Calculations on HgBr$_2$·H$_2$O in Cmc2$_1$, No. 36 with r2SCAN+SOC yield a valence-band spin splitting Δ$_v$ of 0.00 meV, an energy separation of the spin-split conduction bands of 0.00 meV and a conduction-band spin-splitting coefficient α of 0.07 eV Å.
Calculations on CsTi2(PO3F)2(PO4)F2 in P2/c with r2SCAN+SOC yield a valence-band spin splitting Δ$_v$ of 0.00 meV, an α (VB spin splitting) of 0.00 eV Å, an energy separation of the spin-split conduction bands of 0.00 meV and a conduction-band spin-splitting coefficient α of 0.00 eV Å.
With r2SCAN+SOC, we obtain for S4Br2O15 in P1 a valence-band spin splitting Δ$_v$ of 4 meV and an energy separation of the spin-split conduction bands of 4 meV.
With r2SCAN+SOC, we obtain for CsKCa$_2$Bi$_2$ in P4mm, No. 99 a valence-band spin splitting Δ$_v$ of 0.00 meV, an energy separation of the spin-split conduction bands of 6 meV and a conduction-band spin-splitting coefficient α of 0.34 eV Å.
With r2SCAN+SOC, we obtain for Fr$_2$RbYBr$_6$ in Fm-3m, No. 225 a valence-band spin splitting Δ$_v$ of 0.00 meV, an α (VB spin splitting) of 0.00 eV Å, an energy separation of the spin-split conduction bands of 0.00 meV and a conduction-band spin-splitting coefficient α of 0.00 eV Å.
With r2SCAN+SOC, we obtain for NaLu(CO$_3$)$_2$ in C2/c, No. 15 a valence-band spin splitting Δ$_v$ of 0.00 meV, an α (VB spin splitting) of 0.00 eV Å, an energy separation of the spin-split conduction bands of 0.00 meV and a conduction-band spin-splitting coefficient α of 0.00 eV Å.
Calculations on Na3BaSr2As2P in Amm2 with r2SCAN+SOC yield a valence-band spin splitting Δ$_v$ of 0.00 meV, an α (VB spin splitting) of 0.11 eV Å and an energy separation of the spin-split conduction bands of 0.00 meV.
With r2SCAN+SOC, we obtain for C$_9$H$_{18}$ClN in P2$_1$, No. 4 a valence-band spin splitting Δ$_v$ of 8 meV, an α (VB spin splitting) of 0.05 eV Å and an energy separation of the spin-split conduction bands of 0.00 meV.
Calculations on C27H34N6RuSi3 in R3 with r2SCAN+SOC yield a valence-band spin splitting Δ$_v$ of 46 meV and an energy separation of the spin-split conduction bands of 1 meV.
With r2SCAN+SOC, we obtain for TiNb$_2$O$_7$ in Cm, No. 8 a valence-band spin splitting Δ$_v$ of 2 meV and an energy separation of the spin-split conduction bands of 0.00 meV.
With r2SCAN+SOC, we obtain for KBrF$_4$ in I4/mcm, No. 140 a valence-band spin splitting Δ$_v$ of 0.00 meV, an α (VB spin splitting) of 0.00 eV Å, an energy separation of the spin-split conduction bands of 0.00 meV and a conduction-band spin-splitting coefficient α of 0.00 eV Å.
With r2SCAN+SOC, we obtain for C13H12F3IN2 in P-1 a valence-band spin splitting Δ$_v$ of 0.00 meV, an α (VB spin splitting) of 0.00 eV Å, an energy separation of the spin-split conduction bands of 0.00 meV and a conduction-band spin-splitting coefficient α of 0.00 eV Å.
With r2SCAN+SOC, we obtain for BaCdPF in P4/nmm, No. 129 a valence-band spin splitting Δ$_v$ of 0.00 meV, an α (VB spin splitting) of 0.00 eV Å, an energy separation of the spin-split conduction bands of 0.00 meV and a conduction-band spin-splitting coefficient α of 0.00 eV Å.
Calculations on MgCo2S4 in Fd-3m with r2SCAN+SOC yield a valence-band spin splitting Δ$_v$ of 0.00 meV, an α (VB spin splitting) of 0.00 eV Å, an energy separation of the spin-split conduction bands of 0.00 meV and a conduction-band spin-splitting coefficient α of 0.00 eV Å.
Calculations on NOF in P2$_1$2$_1$2$_1$, No. 19 with r2SCAN+SOC yield a valence-band spin splitting Δ$_v$ of 0.00 meV and an energy separation of the spin-split conduction bands of 0.00 meV.
Calculations on Cs3Al2H9 in P63/mmc with r2SCAN+SOC yield a valence-band spin splitting Δ$_v$ of 0.00 meV, an α (VB spin splitting) of 0.00 eV Å, an energy separation of the spin-split conduction bands of 0.00 meV and a conduction-band spin-splitting coefficient α of 0.00 eV Å.